Simulation summary

At the r2SCAN+rVV10 level, a neutral Sc atom on Al's site in AlN(0001):H (H on three top atoms in four, 1.00 nm² cell) (remark: this method missed its lab check; includes a rearrangement of the surface) shows a segregation energy from the fifth atomic layer to a covered top-layer site (negative if favourable) of -1.18 eV, a segregation energy from the fifth atomic layer to a threefold top-layer site (negative if favourable) of -1.17 eV and a segregation energy E_seg in the third atomic layer relative to the fifth (negative if favourable) of 0.10 eV.